DFT results

compound & system & theory & remark & result \\
\hline
amorphous Ga2O3 & Ga atom (bonded to 4 O at 1.85 to 1.87 Å), defect-free, quenched sample 8 & r2SCAN with semicore states & such values missed their lab check; a learned potential made the glass & quadrupole coupling C_Q of ⁷¹Ga 13.8 MHz \\
amorphous In-Ga oxide (In:Ga = 1:5) & Ga atom (bonded to 4 O; 3.25 Å from the defect) at interstitial H (charge -1; as H on metal; nearest metals Ga at 1.5 Å, Ga at 3.0 Å, Ga at 3.0 Å, Ga at 3.2 Å and Ga at 3.3 Å) & HSE06 on r2SCAN geometries & such values missed their lab check; a learned potential made the glass; usually not the lowest form at this charge & quadrupole coupling C_Q of ⁷¹Ga 13.3 MHz \\
amorphous In-Ga oxide (In:Ga = 1:2) & Ga atom (bonded to 5 O at 1.86 to 2.05 Å), defect-free, quenched sample 6 & r2SCAN with semicore states & such values missed their lab check; a learned potential made the glass & quadrupole coupling C_Q of ⁷¹Ga 24.2 MHz \\
amorphous gallium zinc oxide with an atomic Ga:Zn ratio of 5:1 & Ga atom (bonded to 4 O; 2.95 Å from the defect) at interstitial H (charge +1; as a hydroxyl; nearest metals Ga at 2.3 Å, Zn at 2.3 Å, Ga at 2.7 Å, Ga at 3.0 Å and Ga at 3.6 Å) & r²SCAN & such values missed their lab check; a learned potential made the glass & quadrupole coupling C_Q of ⁷¹Ga 22.0 MHz; field-gradient asymmetry η 0.61 \\
amorphous In-Ga-Zn-O (In:Ga:Zn = 1:4:1) & Ga atom (bonded to 4 O; 2.40 Å from the defect) at an O vacancy holding two H (charge 0; as two H on metals; the missing O was bonded to 1 In, 1 Ga and 1 Zn; nearest metals Ga at 1.7 Å, Zn at 2.1 Å, In at 2.3 Å, Ga at 3.3 Å and Ga at 3.7 Å) & HSE06 on r2SCAN geometries & such values missed their lab check; a learned potential made the glass & quadrupole coupling C_Q of ⁷¹Ga 12.1 MHz \\
amorphous In-Ga-Zn oxide (In:Ga:Zn = 3:2:1) & Ga atom (bonded to 5 O; 3.76 Å from the defect) at interstitial H (charge -1; as a hydroxyl; nearest metals Zn at 2.4 Å, Zn at 2.6 Å, Ga at 2.7 Å, In at 2.7 Å and In at 3.0 Å) & r²SCAN & such values missed their lab check; a learned potential made the glass; metals trap two of the electrons, and in HSE06 such forms are almost never as stable as charge +1; includes a lasting rearrangement of the glass & quadrupole coupling C_Q of ⁷¹Ga 9.7 MHz; field-gradient asymmetry η 0.27 \\
InGaZnO$_{4}$ (amorphous, low density, 4.75 g/cm³) & Ga atom (neighbours O at 1.86, 1.89 and 1.90 Å; H at 1.57 Å; nearest metal In at 3.00 Å; 1.57 Å from the defect) at an O vacancy holding one H (charge -1; as H on metal; the missing O was bonded to 2 In, 1 Ga and 1 Zn; nearest metals In at 1.7 Å, Ga at 2.0 Å, In at 2.4 Å, Zn at 2.7 Å and Zn at 3.4 Å) & LAK on r2SCAN geometries & such values missed their lab check; a learned potential made the glass; it may ionize in a larger cell; metals trap two of the electrons, and in HSE06 such forms are almost never as stable as charge +1 & quadrupole coupling C_Q of ⁷¹Ga -16.1 MHz; field-gradient asymmetry η 0.58 \\
amorphous indium gallium oxide with an atomic In:Ga ratio of 2:1 & Ga atom (bonded to 5 O; 3.78 Å from the defect) at an O vacancy (charge +2; the missing O was bonded to 2 In and 1 Ga; nearest metals Ga at 2.6 Å, In at 2.6 Å, In at 2.8 Å, In at 3.2 Å and In at 3.4 Å) & HSE06 on r2SCAN geometries & such values missed their lab check; a learned potential made the glass; includes a lasting rearrangement of the glass & quadrupole coupling C_Q of ⁷¹Ga 21.6 MHz \\
amorphous Ga-Zn oxide (Ga:Zn = 1:1) & Ga atom (bonded to 4 O; 3.54 Å from the defect) at interstitial H (charge -1; as H on metal; nearest metals Zn at 1.7 Å, Zn at 1.7 Å, Ga at 2.6 Å, Ga at 3.0 Å and Zn at 3.4 Å) & LAK on r2SCAN geometries & such values missed their lab check; a learned potential made the glass; the structure isn't a minimum in HSE06; usually not the lowest form at this charge & quadrupole coupling C_Q of ⁷¹Ga 16.6 MHz \\
amorphous gallium zinc oxide with an atomic Ga:Zn ratio of 2:1 & Ga atom (bonded to 5 O; 3.54 Å from the defect) at an O vacancy (charge +2; the missing O was bonded to 2 Ga and 1 Zn; nearest metals Ga at 2.1 Å, Zn at 2.1 Å, Ga at 2.5 Å, Zn at 2.8 Å and Ga at 3.1 Å) & r²SCAN & such values missed their lab check; a learned potential made the glass; includes a lasting rearrangement of the glass & quadrupole coupling C_Q of ⁷¹Ga 31.8 MHz; field-gradient asymmetry η 0.08 \\